Calculated properties

Q: What does optB88-vdW give for a 2D slab of Sb2SSe2 (two layers, parallel, Se over S)?
A: The calculated E_g^dir is 0.455 eV.

Q: What does r2SCAN+D3(BJ) give for a sheet of GaAlSeS?
A: The calculated E_g^dir is 3.087 eV.

Q: What does HSE06+D3 give for a sheet of CaMgSbI (two layers, parallel, I over Sb)?
A: The calculated E_g^dir is 2.733 eV and the bilayer E_bind per unit area is 0.125 J m⁻².

Q: What does HSEsol give for a 2D slab of GaSe (two layers, turned 180°, Se over a deeper Se)?
A: The calculated E_g^dir is 2.235 eV.

Q: What does GLLB-SC give for a 2D slab of GaTeSiAs (two layers, turned 180°, Te over As)?
A: The calculated E_g^dir is 1.502 eV.